DFT results

r2SCAN+rVV10 shifted to the HSE06 gap run on NpK2Br6 (space group P-31m) finished: refractive index at 589 nm (across c) = 1.76, refractive index at 589 nm (along c) = 1.75
r2SCAN+rVV10 shifted to the HSE06 gap run on PaOSCl (space group R3m) finished: refractive index at 589 nm (across c) = 2.81, refractive index at 589 nm (along c) = 2.46
r2SCAN+U shifted to the HSE06 gap run on MnCrP2O8 (space group P1) finished: refractive index at 589 nm (at 48° from c) = 1.89, refractive index at 589 nm (at 58° from c) = 1.91, refractive index at 589 nm (at 24° from b) = 1.97
r2SCAN+rVV10 shifted to the HSE06 gap run on Ba3Al3P5 (space group R-3c) finished: refractive index at 589 nm (across c) = 3.12, refractive index at 589 nm (along c) = 3.08
r2SCAN shifted to the HSE06 gap run on MnPbLi3O6 (space group P1) finished: refractive index at 589 nm (at 26° from b) = 2.14, refractive index at 589 nm (at 22° from c) = 2.49, refractive index at 589 nm (at 43° from a) = 2.63
r2SCAN shifted to the HSE06 gap run on Li3AtCl2 (space group Imm2) finished: refractive index at 589 nm (along a) = 1.80, refractive index at 589 nm (along b) = 1.78, refractive index at 589 nm (along c) = 1.80
r2SCAN shifted to the HSE06 gap + spin-orbit coupling run on PbBaNa2Br6 (space group R3) finished: refractive index at 589 nm (across c) = 1.96, refractive index at 589 nm (along c) = 1.92
r2SCAN+rVV10 shifted to the HSE06 gap run on AgSr2N (space group R3m) finished: refractive index at 589 nm (across c) = 1.75, refractive index at 589 nm (along c) = 4.65
r2SCAN+rVV10 shifted to the HSE06 gap run on FrSbS2 (space group C2/c) finished: refractive index at 589 nm (along b) = 2.08, refractive index at 589 nm (at 10° from a) = 2.30, refractive index at 589 nm (at 18° from c) = 2.76
r2SCAN+rVV10 shifted to the HSE06 gap run on C14H10N2O9Zn (space group C2/c) finished: refractive index at 589 nm (along b) = 1.59, refractive index at 589 nm (at 53° from a) = 1.78, refractive index at 589 nm (at 30° from c) = 1.94
r2SCAN+U shifted to the HSE06 gap run on orthorhombic perovskite TiNdO3 finished: refractive index at 589 nm (along a) = 2.55, refractive index at 589 nm (along b) = 2.37, refractive index at 589 nm (along c) = 2.53
r2SCAN+U shifted to the HSE06 gap run on Ti7MnSr6Ba2O22 (space group Cmm2) finished: refractive index at 589 nm (along a) = 2.39, refractive index at 589 nm (along b) = 2.38, refractive index at 589 nm (along c) = 2.98